{"formula": "K2PrS4Sb", "sg": "C2", "xc": "r2SCAN", "V/N [Å^3/atom]": 27.7}
{"formula": "Sb2O3", "sg": "Iba2", "case": "no spin", "lab value": "Sb2O3 (cubic, Fd-3m): formation enthalpy = -708.8 kJ/mol, or -1.469 eV/atom (298 K)", "xc": "r2SCAN", "formation enthalpy [eV atom⁻¹]": -1.38}
{"formula": "C10Ca3La2", "sg": "Immm", "xc": "r2SCAN", "incompressibility [GPa]": 74}
{"formula": "CaRe4Si2", "sg": "P4_2/mnm", "xc": "r2SCAN", "D_calc [g cm⁻³]": 12.52, "E_compound − E_competing phases [meV/atom]": -68, "E_coh per atom [eV atom⁻¹]": 6.29, "density of states at the Fermi level [per eV per atom]": 0.29}
{"formula": "MoSi3Tc4", "sg": "C2/m", "case": "(011) face", "xc": "r2SCAN", "E_surf [J/m^2]": 2.16}
{"formula": "AcAlS3", "sg": "Pnma", "xc": "r2SCAN", "incompressibility [GPa]": 81}
{"formula": "BrClCsInO4W", "sg": "Cmce", "xc": "r2SCAN", "max. principal κL (300 K, BTE, r2SCAN) [W m-1 K-1]": 0.88}
{"formula": "MnO3Sn", "sg": "Pnma", "xc": "r2SCAN+U", "computed Kane energy EP of the lowest direct interband transition [eV]": 0.00, "computed absorption onset offset E_onset − Eg [eV]": 0.80, "birefringence Δn at 589 nm": 0.023, "RI at 589 nm": 2.19}
{"formula": "CaMoO6SrV", "sg": "P2_1", "case": "wavelength: 633, thickness: 10", "xc": "r2SCAN, for the best-conducting or the mean polarisation", "lowest plasmon energy ħω_p (highest-conductivity or averaged polarization) [eV]": 1.97}
{"formula": "W2RuB6", "sg": "Cmcm", "xc": "r2SCAN", "computed energy gap [eV]": 0.00}
{"formula": "AgCs2In3Te6", "sg": "C2/c", "case": "temperature: 300", "xc": "r2SCAN+rVV10", "phonon thermal conductivity along the c axis at 300 K from r2SCAN Boltzmann transport calculations [W m-1 K-1]": 0.21}
{"formula": "CuO", "sg": "C2/c", "case": "gap: own, wavelength: 589, thickness: 30", "lab value": "CuO (tenorite, C2/c): refractive index = 2.63 (at 589 nm), size of the birefringence = 0.54 (single crystal)", "xc": "r2SCAN+U with independent particles and r2SCAN+U's gap, at long wavelengths", "zero-frequency IPA refractive index n(0)": 2.74, "independent-particle birefringence Δn in the long-wavelength limit": 0.519}
{"formula": "BaSe3Zn2", "sg": "Pmn2_1", "xc": "r2SCAN+rVV10", "rigidity modulus [GPa]": 19, "Young's modulus of elasticity [GPa]": 50}
{"formula": "B2HfO6Pb", "sg": "R-3", "case": "temperature: 300", "xc": "Boltzmann equation in PET-MAD, on a structure that the potential relaxed and DFT didn't", "mean lattice thermal conductivity κL at 300 K (BTE, machine learning potential) [W m-1 K-1]": 2.42, "highest principal lattice thermal conductivity at 300 K from the Peierls–Boltzmann equation with a machine-learned force field [W m-1 K-1]": 2.58, "κL along the lowest-κ direction at 300 K (MLIP, BTE) [W m-1 K-1]": 2.08, "lattice thermal conductivity anisotropy ratio κ_max/κ_min at 300 K (BTE, machine-learned potential)": 1.24, "mean phonon thermal conductivity κph at 300 K for isotopically pure material (Boltzmann transport, machine-learned force field) [W m-1 K-1]": 2.44, "mean frequency-normalised phonon linewidth at 300 K from MLIP-based Boltzmann transport [%]": 3.03}
{"formula": "Ga2N4SnZn", "sg": "Pc", "xc": "r2SCANh, of the electrons alone, at long wavelengths", "birefringence": 0.046, "optical index n": 2.391}
{"formula": "AsPdZr8", "sg": "Amm2", "xc": "a learned potential, on a structure that the potential relaxed and DFT didn't", "equilibrium volume V0 from ML force field relaxation only (no DFT relaxation) [Å^3/atom]": 21.55, "MLIP formation energy (MLIP-relaxed structure, no DFT relaxation) [eV atom⁻¹]": -0.344, "MLP-predicted formation energy with respect to competing phases for a structure relaxed by the MLP only, without DFT [meV/atom]": 145}
{"formula": "ordered Hf0.5Ti0.5O2", "sg": "P2_1", "xc": "r2SCAN", "V/N [Å^3/atom]": 10.6}
{"formula": "BiIn", "sg": "P4/mmm", "case": "(110) face", "xc": "PBEsol", "work function Φ [eV]": 3.95}
{"formula": "monoclinic BaBiO3", "sg": "C2/m", "lab value": "BaBiO3 (orthorhombic): density = 7.88 g/cm³", "xc": "HSEsol", "computed min. direct gap [eV]": 2.06, "D_calc [g cm⁻³]": 8.19, "E_compound − E_competing phases [meV/atom]": -22}
{"formula": "InGa3Al3", "sg": "I4mm", "xc": "r2SCAN", "V/N [Å^3/atom]": 18.4}
{"formula": "TaW", "sg": "Fd-3m", "xc": "r2SCAN", "formation enthalpy [eV atom⁻¹]": -0.07}
{"formula": "AsCaCo6Hf6PtSb7Ti", "sg": "R3m", "xc": "HSE06", "phonon MFP at 50% of cumulative κL at 300 K from the HSE06 Boltzmann transport equation [nm]": 38.0, "fractional four-phonon scattering rate Γ4/Γ_tot of heat-carrying phonons at 300 K from the HSE06 Boltzmann transport equation (BTE) [%]": 3.2}
{"formula": "C3Pr5Si10W10", "sg": "Cmmm", "xc": "r2SCAN, with independent particles", "365 nm k value of the film": 2.45, "refractive index n of the film at 365 nm": 3.31}
{"formula": "Al2ReSn", "sg": "P2_1/c", "xc": "r2SCAN", "formation enthalpy [eV atom⁻¹]": -0.08}
{"formula": "HPd", "sg": "Pbam", "lab value": "HPd (NaCl type, Fm-3m): superconducting temperature = 9 K (approximate value)", "xc": "isotropic Eliashberg theory in r2SCAN", "superconducting Tc within the isotropic approximation to Eliashberg theory [K]": 0.1}
{"formula": "brannerite-type MnV2O6", "sg": "C2/m", "xc": "r2SCAN", "rigidity modulus [GPa]": 44, "Young's modulus of elasticity [GPa]": 111}
{"formula": "AlCoO12Sc6", "sg": "R-3", "xc": "r2SCAN", "formation enthalpy [eV atom⁻¹]": -3.46}
{"formula": "C3Mg2MnN6", "sg": "P-3m1", "xc": "HSE06", "computed min. direct gap [eV]": 4.16}
{"formula": "CuLiSi", "sg": "Pnma", "case": "wavelength: 532, thickness: 10", "xc": "PBEsol, for the best-conducting or the mean polarisation", "lowest plasmon energy ħω_p (highest-conductivity or averaged polarization) [eV]": 3.11}
{"formula": "Cu8O23Sr16", "sg": "P-1", "xc": "Boltzmann equation in r2SCAN+U", "remark": "without scattering by spins", "lattice thermal conductivity anisotropy κ_max/κ_min at 300 K (r2SCAN+U, BTE)": 1.21, "r2SCAN+U BTE phonon thermal conductivity κph in the direction of poorest heat conduction at 300 K [W m-1 K-1]": 4.64, "mean phonon thermal conductivity κph at 300 K calculated using r2SCAN with a Hubbard U correction [W m-1 K-1]": 5.22}
{"formula": "Ru4Si3Ti", "sg": "I4_1/amd", "xc": "r2SCAN", "magnetic moment [μB per atom]": 0.00}
{"formula": "B2LiSi3", "sg": "Cm", "case": "spin-orbit: if heavy", "xc": "anisotropic Eliashberg theory in r2SCAN", "r2SCAN superconducting critical temperature from the anisotropic Eliashberg equations with any spin–orbit coupling (SOC) correction applied [K]": 10.0}